Simulation summary

amorphous gallium zinc oxide with an atomic Ga:Zn ratio of 1:2, O atom (bonded to 1 Ga and 2 Zn at 1.82 to 1.94 Å), non-defective cell, melt-quench realization 3 by r2SCAN with semicore states (remark: such values missed their lab check; a learned potential made the glass) -> ¹⁷O quadrupole coupling C_Q (eQV_zz/h) 3.28 MHz
4H-SiC (P63mc) with V on 6.25% of the Si sites (3.0×10²¹ cm⁻³), periodic array of neutral dopants, site beside 4 C (quasi-cubic), at the undoped r2SCAN lattice, no spin-orbit coupling by LAK on r2SCAN geometries (remark: not checked against measurements) -> calculated mean energy of the lowest majority-channel dopant-induced gap band relative to the valence-band maximum 1.57 eV, calculated lower edge of the lowest majority-spin in-gap impurity band relative to the VBM 1.50 eV, calculated upper band edge of the lowest majority-channel dopant band within the bandgap, referenced to the VBM 1.68 eV, occupancy of the lowest majority-spin impurity band in the band gap 89 %, percentage of the lowest majority-spin impurity band in the gap residing on V 85 %, V-neighbor fraction of the lowest majority-spin IB in the gap 3 %
platinum dialuminide (space group Fm-3m), Ca<sub>Al</sub> by r2SCAN -> Ca Bader charge 1.29 e, μ(Ca) 0 μB, V<sub>rel</sub> 13.3 Å3, nearest Ca–Pt separation 2.72 Å, nearest Ca–Al separation 3.07 Å
hafnium orthosilicate (space group I4<sub>1</sub>/amd), Si<sub>Hf</sub>–B<sub>Si</sub> complex, charge -1, atom: B with 4 O at 1.45 to 1.57 Å, part of the defect by HSE06 ΔSCF on r2SCAN geometries (remark: such values missed their lab check, which had only other elements) -> B 1s BE shift referenced to the boron-on-silicon defect with charge -1 0.39 eV